transition-state theory on rev-vdW-DF2//r2SCAN+rVV10 predicts that the reaction Ge-O-H* + LaCp3 → Ge-O-La(C5H5)2* + CpH (next cycle's ligand exchange; following O-H* + GeCl4 → O-GeCl3* + HCl and then O-GeCl3* + H2O → O-GeCl2(OH)* + HCl and then O-GeCl2(OH)* + H2O → O-GeCl(OH)2* + HCl and then O-GeCl(OH)2* + H2O → O-Ge(OH)3* + HCl; the grafted Ge is bonded to one O of the surface) on α-cristobalite SiO2(101) with a single-silanol density of 4.9 nm⁻² (1.63 nm² surface cell) (remark: r2SCAN+rVV10 missed its lab check on barriers; the products lie above the transition state) has a lg(k/s⁻¹) for passage over the barrier from the adsorbed state at 100 °C of 7.5, a lg(k/s⁻¹) for passage over the barrier from the adsorbed state at 200 °C of 8.7, a lg(k/s⁻¹) for passage over the barrier from the adsorbed state at 300 °C of 9.5 and a lg(k/s⁻¹) for passage over the barrier from the adsorbed state at 400 °C of 10.0.
transition-state theory on rev-vdW-DF2//r2SCAN+rVV10 predicts that the etch step (*N)TiF3 + HCl(g) → *NH + TiClF3(g) (HCl breaking the last Ti-N back bond; once the site has reacted with 2 HF; Ti in place of the reacting Si atom; the site also has a dative bond to *NH; the site also has a dative bond to *NH2) on NH2/NH-terminated β-Si3N4(0001) (6.0 NH2/nm², 6.0 NH/nm²) (1.50 nm² supercell) (remark: r2SCAN+rVV10 missed its lab check on barriers; a higher saddle may lie on the way; a lower path may exist; a proton is already shared or passed in the adsorbed state; the reference surface relaxed to a lower form) has a log10 of the rate constant in s⁻¹ for passage from the adsorbed state through the TS at 25 °C of -51.4, a log10 of the rate constant in s⁻¹ for passage from the adsorbed state through the TS at 250 °C of -23.5 and a log10 of the rate constant in s⁻¹ for passage from the adsorbed state through the TS at 600 °C of -8.7.